FeSnPb2O6 [R3] was studied in DFT-LDA (remark: doubtful: it relaxed to a cell whose proportions differ from the given one's by over 8%), where its density of states within about 0.4 eV of the Fermi energy equals 0.340 states/eV per atom, its degree of spin polarisation around EF equals -95.67 % and its maximum spin magnetic moment on a single atom equals 1.621 μ_B. The neutral point defect V_Al (site 4 of 4) in Ca3LaAl8 [R3m] (supercell of 48 atoms) was studied in HSE06 hybrid DFT, where its density of states within about 0.4 eV of the Fermi energy equals 0.425 states/eV per atom. SrZn2 [P63/mmc] was studied in HSE12s, where its density of states within about 0.4 eV of the Fermi energy equals 0.445 states/eV per atom. Within DFT-LDA, the neutral point defect V_Pd in MgScPdNi [F-43m] (supercell of 32 atoms) is found to have a density of states within about 0.4 eV of the Fermi energy of 0.628 states/eV per atom. The neutral point defect V_Se (site 1 of 3) in PdNb2Se6 [C2/m] (supercell of 45 atoms) was studied in r²SCAN+D3(BJ), where its density of states within about 0.4 eV of the Fermi energy equals 0.263 states/eV per atom. Within HSE12, ScAl2Si [I-4m2] is found to have a density of states within about 0.4 eV of the Fermi energy of 0.269 states/eV per atom. Vanadium substituting for W (next to 1 S and 5 Se) in TaW3S3Se5 [P1] (1 of 6 replaced) was studied in r²SCAN+rVV10, where its density of states within about 0.4 eV of the Fermi energy equals 0.405 states/eV per atom. In2GaSbP2 [C2/m] was studied in HSE06 hybrid DFT, where its density of states within about 0.4 eV of the Fermi energy equals 0.308 states/eV per atom and its ΔH_mix relative to In2GaSb3 (C2/m) and In2GaP3 (C2/m) equals 4.698 meV/atom.